MgIn2GeN4 (space group No. 82) by DFT-PBEsol → softest optical mode frequency at q = 0 (negative if unstable) 136.2 cm⁻¹
Cd2HgSeTe2 (space group No. 119) by Stillinger-Weber (force field) → c44 24.01 GPa, VRH Poisson's ratio 0.305, speed of sound (longitudinal, polycrystalline) 3.320 km/s, v_t (polycrystal) 1.757 km/s, elastic-constant Debye temperature T_D 184.8 K
Ti2ScN (space group P63/mmc) by PET-OMat-S (machine-learned potential) (remark: without LO-TO splitting) → highest Γ-point phonon frequency 544 cm⁻¹
Ti2AlC MAX phase (space group No. 194), under biaxial strain of -1.5% in the (0001) plane by DFT-PBEsol → phonon-limited basal-plane resistivity at room temperature 8.327 μΩ cm, phonon-limited electrical resistivity ρ_c at room temperature 33.28 μΩ cm, electron-phonon coupling constant λ 0.154, electron mean free path at room temperature 15.89 nm [lab value: unstrained Ti2AlC (211 MAX phase, P63/mmc): resistivity = 36 μΩ cm (300 K); unstrained Ti2AlC (P63/mmc): resistivity = 22.6 μΩ cm (298 K, electrical conductivity)]
ZrTaC2 (space group No. 187), lattice parameters set to ZrWC2 values by DFT (r2SCAN) → basal-plane ρλ 11.18 10⁻¹⁶ Ω m², ρ_0 × λ (∥ c) 7.431 10⁻¹⁶ Ω m²
ε-dititanium nitride (space group No. 136), +3.6% (001) biaxial strain, out-of-plane dimension fixed by DFT (LDA) → D(E) averaged from about 0.2 eV below to about 0.2 eV above E_F 0.500 states/eV per atom, strain energy per atom 48.73 meV/atom, avg. in-plane stress (+ = tension) 16.61 GPa
GaAlN2 (space group P3m1), +2% biaxial strain in the (0001) plane by DFT-PBEsol → V/N 11.2 A^3/atom
TaNbIr6 (space group Fm-3m) by DFT-PBEsol → V/N 14.6 A^3/atom